## Mg5Zn3 in P63/mcm, Sn substituting for Zn, 1 in 12
r2SCAN results
electronic density of states near the Fermi level (within about 0.4 eV): 0.350 states/eV per atom

## Rh2Mn3Se8 in C2/m, No. 12, Mo_Mn (site 1 of 2), on 1 of 6 sublattice sites
TM results
remark: not the ground state
electronic density of states near the Fermi level (within about 0.4 eV): 0.434 states/eV per atom
spin polarization near the Fermi level: 6.36 %
total magnetic moment per cell: 20.39 Bohr magnetons
largest local magnetic moment (spin contribution): 4.243 Bohr magnetons

## Al6AgCa in P4/mmm, No. 123
HSE06 results
electronic density of states near the Fermi level (within about 0.4 eV): 0.209 states/eV per atom

## Rh2Ti in Pnma, No. 62
HSE12s results
electronic density of states near the Fermi level (within about 0.4 eV): 0.422 states/eV per atom

## PdV2 in P4/nmm, No. 129
rev-vdW-DF2 results
electronic density of states near the Fermi level (within about 0.4 eV): 0.979 states/eV per atom

## Sc4AuGa3 in P4/mmm
r²SCAN+rVV10 results
electronic density of states near the Fermi level (within about 0.4 eV): 0.598 states/eV per atom

## AgYbGe in P-62m, No. 189
TM results
electronic density of states near the Fermi level (within about 0.4 eV): 0.560 states/eV per atom

## D019 WIr3 in P63/mmc
vdW-DF-cx results
electronic density of states near the Fermi level (within about 0.4 eV): 0.553 states/eV per atom